Task: estimate the PBEsol+DMFT result for the (100) surface of VGeSb [P4/nmm] (3.6 Å film).
Answer: largest lasting moment of a d shell in the paramagnet 2.061 μB and largest instantaneous moment of a d shell 2.660 μB

Q: What does PBEsol+DMFT give for a (11-20) film of LaFe2Si (about 8 Å thick (on the ordered crystal's own axes), with Os for the outermost Fe)?
A: The largest lasting moment of a d shell in the paramagnet is 1.327 μB, the largest instantaneous moment of a d shell is 2.090 μB and the mass enhancement of the quasiparticles is 2.772.

Q: What does PBEsol+DMFT give for the (100) surface of iron monoboride (FeB) [Cmcm] (4.2 Å slab)?
A: The largest lasting moment of a d shell in the paramagnet is 1.518 μB, the largest instantaneous moment of a d shell is 2.186 μB and the mass enhancement of the quasiparticles is 2.919.

Q: What does PBEsol+DMFT give for the (100) surface of VWMoGe6 [Fmm2] (7.0 Å film)?
A: The largest lasting moment of a d shell in the paramagnet is 1.879 μB and the largest instantaneous moment of a d shell is 2.581 μB.

Task: estimate the PBEsol+DMFT result for SrNi<sub>4</sub>O<sub>8</sub> [R-3m].
Answer: largest lasting moment of a d shell in the paramagnet 1.751 μB and largest instantaneous moment of a d shell 1.824 μB

Q: What does PBEsol+DMFT give for the (101) FeCo<sub>2</sub>Al<sub>3</sub> surface [P4/mmm] (8.0 Å slab)?
A: The largest lasting moment of a d shell in the paramagnet is 1.538 μB, the largest instantaneous moment of a d shell is 2.190 μB and the mass enhancement of the quasiparticles is 2.703.

Q: What does PBEsol+DMFT give for the (110) Heusler VCo<sub>2</sub>Ga surface (4.0 Å slab)?
A: The largest lasting moment of a d shell in the paramagnet is 0.361 μB, the largest instantaneous moment of a d shell is 1.914 μB and the mass enhancement of the quasiparticles is 1.409.

Q: What does PBEsol+DMFT give for the (110) surface of MgIrCoAl [F-43m] (4.2 Å film)?
A: The largest lasting moment of a d shell in the paramagnet is 1.188 μB, the largest instantaneous moment of a d shell is 1.643 μB and the mass enhancement of the quasiparticles is 3.207.